First-principles data

When an O atom (bonded to 1 In and 2 Ga; to 2 In and 2 Ga without the defect; 2.77 Å from the defect) at an O vacancy holding two H (charge +2; as one H on metal and a hydroxyl; the missing O was bonded to 1 In and 2 Ga; nearest metals In at 1.8 Å, Ga at 1.8 Å, Ga at 2.7 Å, Ga at 2.9 Å and Ga at 3.5 Å) in amorphous ternary oxide containing indium and gallium in a mole ratio of 3 to 1 is calculated with LAK on r²SCAN geometries (remark: such values missed their lab check; a learned potential made the glass; the sign means little, as η is near 1), the quadrupole coupling C_Q of ¹⁷O is -4.78 MHz.